Computed values

V_O+F near the SiO2/4H-SiC polar-face interfaces (in a-SiO2 3.1 Å from interface 1, the Si-face 4H-SiC(0001)/a-SiO2 interface) was studied in hybrid DFT (HSE06) (remark: one site in one model), where its net spin moment (charge state +1) equals 0.00 μB, its length of the F atom's shortest bond, to Si (charge state +1) equals 1.577 Å and its intrinsic atomic orbital (IAO) charge of the F atom (charge state +1) equals -0.54 e. Within hybrid DFT (HSE06), an As dangling bond (backed by one Al, one Ga and one In) with added O near the interface of Al2O3 on As-terminated In0.5Ga0.5As(001) (0.8 Å into the In0.5Ga0.5As from interface 2, the lower As-terminated (001) face of In0.5Ga0.5As against Al2O3) (remark: one site in one model; the passivant also bonds to other atoms) is found to have a net spin moment (charge state 0) of 1 μB, a length of the O atom's shortest bond, to Al (charge state 0) of 1.757 Å, an intrinsic atomic orbital (IAO) charge of the O atom (charge state 0) of -0.80 e and a largest Hirshfeld spin of one atom, on As (charge state 0) of 0.41 μB.